First-principles data

GAM gives NaAg3ZrSeS3 (space group R3m) a static dielectric constant of 8.
PBEsol predicts that Hg4Sr3ZnO8 (space group R-3m) has a static dielectric constant of 12.
r²SCAN+D3(BJ)-ATM gives Sr2In3GaO8 (space group R-3m) a static dielectric constant of 10.
PBEsol gives monoclinic MgZn3S2TeSe (space group Pm, No. 6) (remark: doubtful) a static dielectric constant of 10.
PBEsol gives orthorhombic Rb3NbS2Te2 (space group Fmm2, No. 42) a static dielectric constant of 8.
PBEsol gives TiSiO4 (space group P63mc) a static dielectric constant of 5. Measurements on Ti0.5Si0.5O2 (alloy) find a static permittivity of 23 (sol-gel film calcined at 600 C, 0.5 kHz to 13 MHz, approximate).
PBEsol predicts that rhombohedral Zn2SnGeO6 (space group R3, No. 146) has a static dielectric constant of 17.
PBEsol predicts that monoclinic ScGa2AlN4 (space group Pm, No. 6) has a static dielectric constant of 11.
PBEsol predicts that tetragonal MgCuAgI4 (space group I-4, No. 82) has a static dielectric constant of 6.
PBEsol predicts that monoclinic Rb2In2As2O (space group C2/m, No. 12) (remark: doubtful) has a static dielectric constant of 15.
PBEsol predicts that orthorhombic BaLaNO (space group Pmc21, No. 26) has a static dielectric constant of 15.
PBEsol predicts that tetragonal K2MgSnTe4 (space group I-42m, No. 121) (remark: doubtful) has a static dielectric constant of 11.
PBEsol predicts that triclinic Cu4Mo3WO14 (space group P1, No. 1) (remark: doubtful: the cell isn't fully relaxed) has a static dielectric constant of 19.
PBEsol predicts that rhombohedral LiGaO2 (lithium gallium oxide) (space group R3m, No. 160) (remark: doubtful) has a static dielectric constant of 11. In experiments on LiGaO2 (Pna21), the static permittivity is 8.5 (for longitudinal-wave transducer element).
PBEsol predicts that Rb4ZnP2 (space group R-3m) (remark: doubtful) has a static dielectric constant of 9.
PBEsol predicts that rhombohedral La3ScO6 (space group R3, No. 146) has a static dielectric constant of 24.